At the optB88-vdW//rev-vdW-DF2 level, the CH(SiH3)CHCHCHCH ring adsorbed on Si/Ti-terminated Ti5Si3(0001) (remark: the same calculation in rev-vdW-DF2 missed its lab check; the program warned about an electronic state; some starts fell apart, so it may be short-lived) shows an Ead (negative = bound) of -2.58 eV and a ΔE_form with SiH4, CH4 and H2 gases as the energy reference of 3.38 eV.

At the rev-vdW-DF2 level, SiHCl3 on Si-precovered (13.4 nm⁻²) Ni-terminated δ-Ni2Si(100), b<a<c (1.05 nm² cell) (remark: this method missed its lab check on clean surfaces) shows an Ead (negative = bound) of -0.48 eV.

According to RPBE//rev-vdW-DF2, Ru(dmpd)2 adsorbed on Ru(10-15) precovered with 5.9 O per nm² (1.69 nm² cell, dmpd: 2,4-dimethylpentadienyl) (remark: the same calculation in rev-vdW-DF2 missed its lab check on clean surfaces; the layer rearranges into a higher form than its reference, and a lower one may exist; the search may have missed a lower arrangement of the layer) has an Ead (negative = bound) of 1.18 eV.

At the r2SCAN+rVV10 level, RuCp2 adsorbed on GaN(10-10), with one OH on each top Ga and one H on each top N (coverage 1.01 per nm², intact) (remark: not checked against measurements) shows an energy of adsorption, negative when adsorption is favorable of -0.63 eV.

According to RPBE//rev-vdW-DF2, the MoO2I adsorbate on Mo(111) (remark: the same calculation in rev-vdW-DF2 missed its lab check; a pose with a barely broken bond is lower; some starts fell apart, so it may be short-lived) has an Ead (negative = bound) of -5.42 eV and a reaction energy to form it from solid molybdenum and gaseous HI, H2O and H2 of -4.16 eV.

According to r2SCAN+rVV10//rev-vdW-DF2, H2 adsorbed on Si-terminated PtSi(011) (axes b < a < c) carrying 5.1 preadsorbed H per nm² (1.58 nm² cell) (remark: the same calculation in rev-vdW-DF2 missed its lab check on clean surfaces) has an Ead (negative = bound) of -0.06 eV.

At the rev-vdW-DF2 level, Hacac adsorbed on Al/Ru-terminated RuAl(110) (Hacac: acetylacetone (enol)) (remark: this method missed its lab check) shows an Ead (negative = bound) of -1.79 eV and a ΔE_form with CH4, H2O and H2 gases as the energy reference of 3.51 eV.

At the RPBE//rev-vdW-DF2 level, MoCl5 on Si-terminated tetragonal MoSi2(112) with 6.5 CH3 nm⁻² preadsorbed (1.24 nm² cell) (remark: the same calculation in rev-vdW-DF2 missed its lab check on clean surfaces; the surface itself rearranges; includes a transfer of charge that depends on the cell, and is probably overstated; it may split as it lands; the layer has a lower arrangement that the search missed; may include a further rebuilding of the surface) shows an Ead (negative = bound) of -0.16 eV.

According to RPBE//rev-vdW-DF2, MoOCl2 adsorbed on Si-terminated Mo3Si(110) precovered with 17.7 Si per nm² (1.35 nm² cell) (remark: the same calculation in rev-vdW-DF2 missed its lab check on clean surfaces; the search may have missed a lower arrangement of the layer) has an Ead (negative = bound) of -1.96 eV.

At the optB88-vdW//rev-vdW-DF2 level, Al(C2H5)3 on the Al-terminated (100) surface of NiAl (remark: the same calculation in rev-vdW-DF2 missed its lab check; some starts fell apart, so it may be short-lived) shows an Ead (negative = bound) of -1.53 eV and a reaction energy of formation from solid aluminum, gaseous CH4 and gaseous H2 of 2.67 eV.

According to r2SCAN+rVV10//rev-vdW-DF2, SiH2Cl2 on Si-terminated TaSi2(10-12) with 15.7 F atoms per nm² preadsorbed (1.53 nm² cell) (remark: the same calculation in rev-vdW-DF2 missed its lab check on clean surfaces; the surface itself rearranges; the layer rearranges into a lower form than its reference; it may split as it lands; the search may have missed a lower arrangement of the layer; may include a further rebuilding of the surface) has an Ead (negative = bound) of -0.38 eV.

At the RPBE//rev-vdW-DF2 level, RuCl2(CO)3 adsorbed on Ru/Si-terminated CsCl-type RuSi(110) precovered with 3.1 N(CH3)2 per nm² (0.97 nm² cell) (remark: the same calculation in rev-vdW-DF2 missed its lab check on clean surfaces; the surface itself rearranges) shows an Ead (negative = bound) of -0.20 eV and an adsorption energy difference from the bare surface (positive if weaker) of 0.98 eV.

At the vdW-DF2 level, Ga(CH3)3 on bare Re(0001) (coverage 0.95 per nm², intact) (remark: the same calculation in r2SCAN+rVV10 missed its lab check; at best metastable, as a reacted form is lower in r2SCAN+rVV10) shows an energy of adsorption, negative when adsorption is favorable of -0.56 eV.

According to ωB97M-V//r2SCAN+rVV10, SiMe2(NMe2)2 adsorbed on bare wurtzite ZnO(10-10) (coverage 0.75 per nm², intact) (remark: not checked against measurements) has an energy of adsorption, negative when adsorption is favorable of -2.18 eV.

According to HSE06-D3//r2SCAN+rVV10, acetic acid adsorbed on hydroxylated monoclinic ZrO2(001), with 7.5 bridging OH per nm² (coverage 0.93 per nm², intact) (remark: not checked against measurements; at best metastable, as a reacted form is lower in r2SCAN+rVV10) has an energy of adsorption, negative when adsorption is favorable of -1.27 eV.

According to HSE06-D3//r2SCAN+rVV10, Hf(NEtMe)4 adsorbed on hydroxylated β-Ga2O3(010), with 5.8 terminal OH and 5.8 bridging OH per nm² (coverage 0.49 per nm², intact) (remark: not checked against measurements; at best metastable, as a reacted form is lower in r2SCAN+rVV10) has an energy of adsorption, negative when adsorption is favorable of -1.32 eV.